DFT results

We ran PBE on trigonal Al4TaC4 (space group No. 164) and found that its atomic volume is 11.5 Å³/atom.